Calculated properties

MgLaPtAu (R3m) by N12 → density of states within about 0.2 eV of the Fermi level 0.497 states/eV per atom, mean Fermi velocity 5.621 10⁵ m/s
TiPtPdZn (I-4m2), in the ScPtPdZn lattice by revTPSS → density of states within about 0.2 eV of the Fermi level 0.616 states/eV per atom, mean Fermi velocity 2.159 10⁵ m/s
YPd (Cmcm) by DFT (LDA) → density of states within about 0.2 eV of the Fermi level 0.640 states/eV per atom, mean Fermi velocity 4.781 10⁵ m/s
Cu2SnS3 (Imm2), 3 GPa by DFT-PBEsol → density of states within about 0.2 eV of the Fermi level 0.053 states/eV per atom
SrMgAu2Ga2 (P-3m1) by DFT-r2SCAN → density of states within about 0.2 eV of the Fermi level 0.319 states/eV per atom, Drude plasma energy (mean over directions) 5.593 eV, Drude plasma energy (in the basal plane) 6.676 eV, Drude plasma energy (along c) 2.168 eV, resistivity times mean free path, ρλ (mean over directions) 14.99 10⁻¹⁶ Ω m², resistivity times mean free path, ρλ (in the basal plane) 10.83 10⁻¹⁶ Ω m²
Cu2In (R3m) by DFT-r2SCAN (remark: doubtful) → density of states within about 0.2 eV of the Fermi level 0.329 states/eV per atom, mean Fermi velocity 9.024 10⁵ m/s
LaCu2HgSi (I4mm), in the LaZn2HgSi lattice by DFT-HSE06 → density of states within about 0.2 eV of the Fermi level 0.394 states/eV per atom
La2Ir2Zn (Immm) by BLYP → density of states within about 0.2 eV of the Fermi level 0.685 states/eV per atom